DFT results

PBEsol predicts that Ca3Ta3WN7Cl in Cm (close pair) (remark: doubtful: the cells may differ in a second way, such as a distortion that only some of them made, so their differences needn't come from the stated change) has a binding energy Eb of the defect pair (negative for attraction) of -3.656 eV.
SevenNet-0+D3(BJ) (machine-learned potential) predicts that monoclinic Mg7ReC12 in Cm (far pair) has a binding energy Eb of the defect pair (negative for attraction) of -0.787 eV.
PBEsol predicts that monoclinic Mg7AgSi4 in Cm (far pair) (remark: doubtful) has a binding energy Eb of the defect pair (negative for attraction) of 0.036 eV.
r²SCAN+SOC predicts that Ru2Al11Pb in P1 (far pair) (remark: doubtful: it includes the strain energy of another functional's geometry) has a binding energy Eb of the defect pair (negative for attraction) of -0.197 eV.
r2SCAN predicts that triclinic Rb4Ag2As2SeS7 in P1 (middle pair) has a binding energy Eb of the defect pair (negative for attraction) of -0.015 eV.
r²SCAN+SOC gives triclinic In5SnSe6 in P-1 (close pair) (remark: doubtful: it includes the strain energy of another functional's geometry) a binding energy Eb of the defect pair (negative for attraction) of -0.170 eV.
CHGNet 0.3.0 (machine-learned potential) gives Sc4Al4SO11 in P1 (middle pair) a binding energy Eb of the defect pair (negative for attraction) of -0.366 eV.
HSE06 gives Ba7YAu2Ga2 in Cm (middle pair) (remark: doubtful: it includes the strain energy of another functional's geometry) a binding energy Eb of the defect pair (negative for attraction) of 0.152 eV.
BEEF-vdW gives Ga2Al5SiP2Sb6 in P1 (far pair) (remark: doubtful: it includes the strain energy of another functional's geometry) a binding energy Eb of the defect pair (negative for attraction) of -0.113 eV.
PET-MAD-S 1.6 (machine-learned potential) gives trigonal HfTi7Zn4N4 in P-3m1 (middle pair) a binding energy Eb of the defect pair (negative for attraction) of 0.015 eV.
r2SCAN predicts that monoclinic TiIn7As5Sb3 in Cm (close pair) (remark: doubtful: the cells may differ in a second way, such as a distortion that only some of them made, so their differences needn't come from the stated change) has a binding energy Eb of the defect pair (negative for attraction) of -0.132 eV.
PBEsol predicts that monoclinic Ga2Al10SiAs5Sb6 in Cm (close pair) (remark: doubtful: the reference from which the result counts may be unsound) has a binding energy Eb of the defect pair (negative for attraction) of -0.006 eV.
HISS gives triclinic Ca2Au4SO7 in P1 (middle pair) (remark: doubtful: it includes the strain energy of another functional's geometry) a binding energy Eb of the defect pair (negative for attraction) of -0.205 eV.
LDA predicts that Li2Ga22Ge3 in P1 (far pair) (remark: doubtful: it includes the strain energy of another functional's geometry) has a binding energy Eb of the defect pair (negative for attraction) of -0.351 eV.
PBE0 predicts that orthorhombic Hf8AgAu7In8 in Fmm2 (close pair) (remark: doubtful: it includes the strain energy of another functional's geometry) has a binding energy Eb of the defect pair (negative for attraction) of -0.001 eV.
TM gives Zr6V5BiC2 in R3m (middle pair) (remark: doubtful: it includes the strain energy of another functional's geometry) a binding energy Eb of the defect pair (negative for attraction) of 0.064 eV.